First-principles data

MgCu2SiSe2S2 (space group #42), copper vacancy (V_Cu), in the growth that favours it most by r²SCAN with HSE06 band edges -> defect formation energy with EF halfway between the VBM and CBM 0.08 eV
indium gallium zinc oxide (ZnInGaO4) (space group #160), substitutional strontium impurity at the indium site (Sr_In), in the growth that favours it most by r²SCAN with HSE06 band edges (remark: further charges may be stable) -> defect formation energy with EF halfway between the VBM and CBM 1.92 eV